DFT results

LDA gives Bi₂Te₃ (space group R3̄m, #166) (remark: doubtful: the gap is so narrow that the bands may be crossed or inverted) a calculated Eg of 0.12 eV. In the lab, it shows a band gap of 0.13 eV (298 K).
PW91 predicts that CaF2-type NiSi₂ (at 3 GPa) has a calculated Eg of 0.00 eV.
GGA-PBE predicts that BaCaF₂Cl₂ (space group R3̄m, #166) (on the lattice of BaSrF2Cl2) has a calculated Eg of 3.52 eV.
r2SCAN+D3(BJ) predicts that AgCuCl₂ (space group P4̄m2, #115) has a calculated Eg of 0.89 eV.
PBE+D3 gives SrSnO₃ (space group R3̄, #148) (-2% uniaxial strain along [0001]) a calculated Eg of 2.53 eV. In experiments on unstrained SrSnO3 (perovskite, Pnma), the optical gap is 4.06 eV.
HSE06@PBE gives CdSeO4 (space group Cmcm) (+2.25% uniaxial strain along [100]) a calculated Eg of 3.52 eV.
GGA-PBE predicts that a 2D slab of MoNbS₄ (on the lattice of MoVS4) has a calculated Eg of 0.00 eV.
HSE06@PBE gives CsKMgSe₂ (space group P4̄m2, #115) (at 3 GPa) a calculated Eg of 2.74 eV.
rSCAN gives Sr2SnTiO6 (space group I4/m) a calculated Eg of 3.57 eV.
HSE predicts that Sn₃TlN (space group Pm3̄m, #221) has a calculated Eg of 0.00 eV.
GGA-PBEsol predicts that a sheet of WMoSe4 has a calculated Eg of 1.47 eV.
GGA-PBE gives wurtzite MgO (space group P6₃mc, #186) (on the lattice of ZnO) a calculated Eg of 3.70 eV. Measurements on unstrained MgO (Fm-3m) find a band gap of 7.8 eV (direct).
GGA-PBEsol predicts that TaMo₂N₃ (space group P6̄m2, #187) (-1% uniaxial strain along [0001]) has a calculated Eg of 0.00 eV.
PBE+D3(BJ) predicts that SnHfS₂Te₂ (space group Pm, #6) has a calculated Eg of 0.00 eV.
r²SCAN gives GaYN₂ (space group P3m1, #156) a calculated Eg of 1.27 eV.
GW (G₀W₀@PBE) gives Pb₂TiSnO₆ (space group Pmm2, #25) a calculated Eg of 3.69 eV.
GFN1-xTB (tight binding) predicts that SiGe (space group Cm) (+1.5% uniaxial strain along [100]) has a calculated Eg of 0.18 eV. As measured, Si0.5Ge0.5 (alloy, amorphous) has an optical gap of 1.43 eV (film, hydrogenated a-Si,Ge:H, about 50 at.% Ge, magnetron sputtered, Tauc plot).
HSE gives CsRbGe₂Br₆ (space group P4/mmm, #123) (on the lattice of CsRbSn2Br6) a calculated Eg of 1.64 eV.
LDA predicts that Bi2O3 (space group Fd-3m) has a calculated Eg of 2.44 eV. In experiments on Bi2O3 (α, monoclinic, P21/c), the band gap is 2.8 eV.
r²SCAN predicts that HfGe2 (space group Cmcm) has a calculated Eg of 0.00 eV. In the lab, HfGe2 (Cmcm) shows a band gap of 0 eV (a metal, no gap).
GFN1-xTB (tight binding) predicts that a 2D slab of WMo₂S₆ (+2.4% biaxial strain in its plane) has a calculated Eg of 1.00 eV.
HSE03 predicts that cubic Na₃SbSe₄ (+2% biaxial strain in the (001) plane, other dimensions held) has a calculated Eg of 1.69 eV.
r2SCAN+rVV10 predicts that HfTiS4 (space group P3m1) has a calculated Eg of 0.65 eV.
HSE predicts that rutile GeO₂ has a calculated Eg of 3.74 eV. Experiment gives it a band gap of 4.68 eV (rutile).